Task: estimate the RPBE-D3//r2SCAN+rVV10 result for H2S adsorbate on Si(111) with a complete Si–OH termination layer (coverage 0.87 per nm², intact) (remark: not checked against measurements; an idealized termination).
Answer: adsorption energy (negative if bound) -0.41 eV

Task: estimate the ωB97M-V//r2SCAN+rVV10 result for EtSH adsorbed on bare monoclinic HfO2(001) (coverage 0.95 per nm², intact) (remark: not checked against measurements; the surface is metastable, as it has a lower form; at best metastable, as a reacted form is lower in r2SCAN+rVV10).
Answer: adsorption energy (negative if bound) -1.23 eV

Task: estimate the rev-vdW-DF2 result for H2(ads) on Pt(111) (remark: this method missed its lab check).
Answer: adsorption energy (negative if bound) -0.06 eV

Task: estimate the ωB97M-V//r2SCAN+rVV10 result for H2O on α-cristobalite SiO2(101) with 4.9 F/nm² (coverage 0.61 per nm², intact) (remark: not checked against measurements).
Answer: adsorption energy (negative if bound) -0.33 eV

Q: What does ωB97M-V//r2SCAN+rVV10 give for MgCp2 adsorbed on bare AlN(10-10) (coverage 1.08 per nm², intact) (remark: not checked against measurements; partly dissociated, with a bond stretched by over 18%)?
A: The adsorption energy (negative if bound) is -3.60 eV.

Q: What does r2SCAN+rVV10//rev-vdW-DF2 give for the cyclo[C(CHCH2)CHCHCHCHCH] surface species on ruthenium (10-15) (remark: the same calculation in rev-vdW-DF2 missed its lab check)?
A: The adsorption energy (negative if bound) is -4.42 eV and the formation energy (against CH4(g) and H2(g)) is 5.70 eV.

Q: What does ωB97M-V//r2SCAN+rVV10 give for Al2Me6 adsorbed on hydroxylated α-Al2O3(0001), with 15.3 bridging OH per nm² (coverage 0.73 per nm², intact) (remark: not checked against measurements; partly dissociated, with a bond stretched by over 18%)?
A: The adsorption energy (negative if bound) is -1.50 eV.

Task: estimate the ωB97M-V//r2SCAN+rVV10 result for H2O/Ge(111):H, with each top-layer Ge bonded to a single H (coverage 0.80 per nm², intact) (remark: not checked against measurements).
Answer: adsorption energy (negative if bound) -0.13 eV

Q: What does vdW-DF2 give for H2O adsorbed on a bare TaC(100) slab (coverage 0.78 per nm², intact) (remark: the same calculation in r2SCAN+rVV10 missed its lab check)?
A: The adsorption energy (negative if bound) is -0.61 eV.

Q: What does r2SCAN+rVV10//rev-vdW-DF2 give for Al(CH3)3 adsorbed on Al/Co-terminated CoAl(110) (remark: the same calculation in rev-vdW-DF2 missed its lab check; some starts fell apart, so it may be short-lived; the slab's lower magnetic state isn't used)?
A: The adsorption energy (negative if bound) is -1.70 eV and the formation energy (against Al(s), CH4(g) and H2(g)) is 0.48 eV.

Task: estimate the optB88-vdW//rev-vdW-DF2 result for HCHO adsorbed on the (110) facet of Al3Ti with Al as the terminating layer (remark: the same calculation in rev-vdW-DF2 missed its lab check).
Answer: adsorption energy (negative if bound) -1.70 eV and formation energy (against CH4(g), H2O(g) and H2(g)) 0.56 eV

Task: estimate the rev-vdW-DF2 result for SiH4 adsorbed on Mo/Si-terminated tetragonal MoSi2(110) (remark: this method missed its lab check).
Answer: adsorption energy (negative if bound) -1.29 eV

Task: estimate the rev-vdW-DF2//r2SCAN+rVV10 result for WCl5 adsorbed on hydroxylated m-ZrO2(-111), 4.5 bridging OH nm⁻² (coverage 0.75 per nm², intact) (remark: not checked against measurements; a bond of the surface opens).
Answer: adsorption energy (negative if bound) -2.88 eV

Task: estimate the rev-vdW-DF2//r2SCAN+rVV10 result for CoCp2 adsorbed on a free monolayer of MoS2 (coverage 0.72 per nm², intact) (remark: not checked against measurements; the gap nearly closes, so it's sensitive to the cell and method).
Answer: adsorption energy (negative if bound) -0.74 eV

Task: estimate the RPBE-D3//r2SCAN+rVV10 result for H2O adsorbed on hydroxylated bixbyite In2O3(111), with 3.4 bridging OH per nm² (coverage 0.56 per nm², intact) (remark: not checked against measurements).
Answer: adsorption energy (negative if bound) -0.84 eV

Q: What does rev-vdW-DF2 give for Ti(N(CH3)2)4 adsorbed on Si-terminated C49-TiSi2(021) (axes a < c < b) (remark: this method missed its lab check)?
A: The adsorption energy (negative if bound) is -1.76 eV and the formation energy (against Ti(s), CH4(g), NH3(g) and H2(g)) is 4.04 eV.